First-principles data

triiron tetraselenide (Fe₃Se₄) (space group C2/m), uniaxial strain ε = -3% along [100] by PBEsol -> maximum first-shell Fe–neighbour separation r_max 3.113 Å, average strain perpendicular to the loading direction 0.516 %
Ga₂ScAlO₆ (space group C2/m) by evGW@r²SCAN -> theoretical direct gap E_g,dir 4.488 eV
SrIrRhO₆ (space group P-31m) by MACE-MPA-0 (machine-learned potential) -> ΔE_f -1.39 eV atom⁻¹
C3H7NO2 (space group P-1) by LDA -> conduction-band effective mass 2.73 m_e
ordered Mg₀.₆Hg₀.₄Se (space group I-4m2) by PBEsol -> hole effective mass (harmonic mean over directions) 0.268 m_e
Rh₂Pt₄In₇Sn (space group Pm), uniaxial [100] strain of +1.6%, laterally clamped by r2SCAN -> density of states within about 0.4 eV of the Fermi energy 0.486 states/eV per atom, E_strain 2.031 meV/atom, longitudinal stress in uniaxial tension (+) or compression (−) 1.916 GPa
ScTaN₂O (space group P4mm), at 10 GPa by WC (remark: doubtful) -> hole effective mass (harmonic mean over directions) 0.463 m_e
CoNi₃ (space group I4/mmm) by MEAM (force field) -> mean atomic volume 11.0 Å3/atom
ordered Sr₂AsCl₀.₅Br₀.₅ (space group P-1), at 6 GPa by revTPSS -> theoretical band gap 0.21 eV
wurtz-stannite AgCd₂GaS₄, (001) biaxial strain, ε = -4.5% by r2SCAN -> conduction-band effective mass 0.16 m_e
CrMoC₂ (space group P-6m2) by MACE-MPA-0 (machine-learned potential) -> lowest zone-center optical phonon frequency (negative if imaginary) 184.2 cm^-1
TiSn₃SSe₇ (space group P3m1), at 2 GPa by HSE06+D3(BJ) -> mean atomic volume 22.3 Å3/atom
ordered MnRu₂Sb₀.₂₅As₀.₇₅ (space group Pm-3m), uniaxial strain ε = -1.5% along [001] by r2SCAN -> mean atomic volume 13.8 Å3/atom
MnAu₂Al (space group Pmmm) by TM (remark: doubtful: it includes the strain energy of another functional's geometry) -> ΔE_f -0.20 eV atom⁻¹
Fe7SnAl4 (space group P-3m1) by HSE06 -> theoretical band gap 0.00 eV
PdNiIn4 (space group P4/mmm), on the lattice of PdAuIn4 by MS-PBEl -> theoretical band gap 0.00 eV
Zn₂InBi₂ (space group I4/mmm) by r²SCAN+SOC -> density of states within about 0.2 eV of the Fermi energy 0.346 states/eV per atom
ordered KTaSe₁.₅S₀.₅ (space group P3m1) by DD-r²SCANH -> theoretical band gap 1.27 eV
Fr₂KInCl₆ (space group Fm-3m) by HSE06 -> ΔE_f -1.78 eV atom⁻¹
Ru₂FeAl (space group Fm-3m), (110) biaxial strain, ε = -0.8% by PBEsol (remark: not the ground state) -> magnetization M 0.75 μB per atom
CuIn₃As₂S₂ (space group P-4m2) by BEEF-vdW -> C44 29.81 GPa, ν_H 0.306, polycrystalline longitudinal elastic wave velocity v_l 4.043 km/s, polycrystalline transverse sound velocity 2.139 km/s, elastic Debye temperature θ_D 239.8 K
RhCo₆Al (space group P-6m2) by optB86b-vdW (remark: doubtful: it includes the strain energy of another functional's geometry) -> ΔE_f -0.08 eV atom⁻¹
ScTiMn₄ (space group F-43m), tetrahedral magnetic structure by WC (remark: doubtful: it includes the strain energy of another functional's geometry) -> ΔE vs. the calculation with initially parallel spins 6.292 meV per Mn atom
Co₇In (space group Fm-3m) by N12-SX -> spin polarisation near the Fermi level 37.44 %, highest spin moment of any atom 1.597 μ_B